compound; space group; case; functional; remark; result
a-InGaZnO4; -; "Ga atom (bonded to 5 O; 3.85 Å from the defect) at interstitial H (charge -1; as H on metal; nearest metals Zn at 1.7 Å, Ga at 1.9 Å, In at 3.0 Å, In at 3.3 Å and Zn at 3.4 Å)"; HSE06 on r2SCAN geometries; "such values missed their lab check; a learned potential made the glass; usually not the lowest form at this charge"; quadrupole coupling C_Q of ⁷¹Ga 6.9 MHz
aluminium; Fm-3m; Zr on Al's site at the intrinsic stacking fault on (111), vs. its position in the bulk host; RPBE on rescaled r2SCAN geometries (VASP); "not checked against measurements; the reference site may not be converged"; "site energy (1.2 Å from the fault's middle, in hexagonal stacking) -0.163 eV; site energy (3.5 Å from the fault's middle, in cubic stacking) -0.064 eV"